Simulation summary

* SiHOCH(CH3)2 on the mixed silicon/titanium-terminated Ti5Si3 (0001) surface: rev-vdW-DF2 (remark: the program warned about an electronic state) shortest bond from adsorbate O to surface Ti 2.03 Å, shortest bond from adsorbate Si to surface Ti 2.46 Å, shortest bond from adsorbate H to surface Ti 2.00 Å, C-C bond length within the adsorbate 1.52 Å, C-O bond length within the adsorbate 1.46 Å, O-Si bond length within the adsorbate 1.78 Å